Compound, Space group, System, Method, Calculated smallest direct gap [eV]
monoclinic W₂Mo₂S₇Se, Cm, +2.4% (100) biaxial strain, PBE+D3(BJ), 1.233
ZrSn₂S₆, -, "nanosheet, ε_biax = +1% in plane", HSE06@PBE, 2.256